First-principles data

At the r²SCAN+rVV10 level, CoAs₂O₆ in P3̄1m, No. 162 (remark: not the ground state) shows a theoretical band gap of 1.71 eV.
At the TM level, Co₂GaGe in Fm3̄m, No. 225 (+3% equibiaxial strain in (001)) shows a theoretical band gap of 0.00 eV.